DFT results

Cl substituting for Al at the Σ3 (112)[1-10] symmetric tilt grain boundary in RuAl with the CsCl structure, substituting on the most compressed Al site, one solute atom per 0.87 nm²
functional: DFT-r2SCAN
remark: not checked against measurements; the host has moments that may be an artifact
segregation energy from a substitutional site in bulk RuAl (negative if bound): -0.04 eV

Cl substituting for Ru at the metastable form of the coincidence interface of RuAl(110) with O-terminated α-quartz SiO2(0001), one solute atom per 1.26 nm², matched at 10:6 surface cells, rotated by 0°, SiO2 strained by 1.1% and -1%
functional: RPBE
remark: not checked against measurements; an idealized interface, with no sites tried inside the SiO2; the partner has distorted; the clean interface may be only metastable; a lower, rearranged form isn't counted; the host has moments that may be an artifact; the interface was relaxed in a higher electronic state; the solute relaxes over 1 Å off that site
segregation energy from a substitutional site in bulk RuAl (negative if bound) (most stable site): -4.42 eV

Co on the Al site at the coincidence interface between RuAl(110) and Ti-terminated TiN(111), one solute atom per 1.64 nm², matched at 13:21 surface cells, rotated by 11.3°, TiN strained by 1.7% and -1.2%
functional: DFT-PBEsol
remark: not checked against measurements; an idealized interface, with no sites tried inside the TiN
segregation energy from a substitutional site in bulk RuAl (negative if bound) (most stable site): -0.46 eV